Computed values

1. Cs₂TeCl₄Br₂ (space group I4/mmm, tetragonal): PET-OMat-S (machine-learned potential) VRH shear modulus G 4.80 GPa, Hill-averaged Young's modulus 11.95 GPa, elastic stiffness constant C11 13.94 GPa, elastic stiffness constant C12 4.44 GPa, elastic stiffness constant C13 5.25 GPa, elastic stiffness constant C33 12.64 GPa
2. Ta3Al2 (space group P4/mbm): EAM (force field) VRH shear modulus G 38.34 GPa, Hill-averaged Young's modulus 106.8 GPa, elastic stiffness constant C11 187.6 GPa, elastic stiffness constant C12 157.3 GPa, elastic stiffness constant C13 146.2 GPa, elastic stiffness constant C33 220.2 GPa